{"compound": "O at the coincidence interface of Mo(110) with Al-terminated α-Al2O3(0001)", "system": "one solute atom per 0.77 nm², matched at 11:4 surface cells, rotated by 7.1°, Al2O3 strained by 2.4% and -3.9%", "method": "r²SCAN", "remark": "not checked against measurements; an idealized interface, with no sites tried inside the Al2O3; the cell's two interfaces act on each other across the thin layer", "free-surface segregation energy from an interstitial site in bulk Mo (negative if bound) (solute on the Al2O3 fracture surface) [eV]": 1.00}